| compound | symmetry | functional | arithmetic mean of the Voigt and Reuss shear moduli [GPa] | aggregate Young's modulus Y (VRH) [GPa] | highest Gamma-point phonon wavenumber of the calculated cell [cm⁻¹] | Hill-averaged Poisson ratio | aggregate compressional wave velocity V_P [km s⁻¹] | S-wave velocity of the polycrystalline material [km s⁻¹] |
|---|---|---|---|---|---|---|---|---|
| Mg2ZnCdS4 | I-4 | PET-MAD-S 1.6 (machine-learned potential) | 22.48 | 60.28 | 361.8 | 0.341 | 5.331 | 2.619 |